| Compound | Space group | Method | Result |
|---|---|---|---|
| K3NpV2Se6 | C2/m | r²SCAN+rVV10 | Np 6d partial density of states at the Fermi level per eV per Np atom 0.079; Np 5f partial density of states at the Fermi level per eV per Np atom 0.57; V 3d partial density of states at the Fermi level per eV per V atom 2.93; Se 4p partial density of states at the Fermi level per eV per Se atom 0.11 |
| PtCuAgAu | P4mm | r²SCAN | Pt 5d partial density of states at the Fermi level per eV per Pt atom 0.41; Cu 3d partial density of states at the Fermi level per eV per Cu atom 0.17; Ag 4d partial density of states at the Fermi level per eV per Ag atom 0.063; Au 5d partial density of states at the Fermi level per eV per Au atom 0.051 |
| Rb2TlCu2Cl6 | P-1 | r²SCAN+U+rVV10 | Tl 6s partial density of states at the Fermi level per eV per Tl atom 0.56; Tl 6p partial density of states at the Fermi level per eV per Tl atom 0.007; Cu 3d partial density of states at the Fermi level per eV per Cu atom 0.35; Cl 3p partial density of states at the Fermi level per eV per Cl atom 0.19 |
| La3MgSn12 | P4/mmm | r²SCAN | La 5d partial density of states at the Fermi level per eV per La atom 0.48; La 4f partial density of states at the Fermi level per eV per La atom 0.20; Sn 5s partial density of states at the Fermi level per eV per Sn atom 0.081; Sn 5p partial density of states at the Fermi level per eV per Sn atom 0.41 |